Calculated properties

crystal, space group, system, functional, median free path (heat carriers) [nm], median speed (heat carriers) [km/s], median lifetime (heat carriers) [ps]
monoclinic CaO2, C2/c, at 300 K, r²SCAN, 14, 3.5, 3.7
monoclinic YSc3O6, P21/m, at 600 K, r²SCAN, 7.2, 3.7, 1.9
orthorhombic Sr2PtH6, Cmce, at 300 K, r²SCAN, 9.5, 1.9, 5.8
LiBa2ReN4, P21/m, at 600 K, r²SCAN, 11, 2.1, 4.5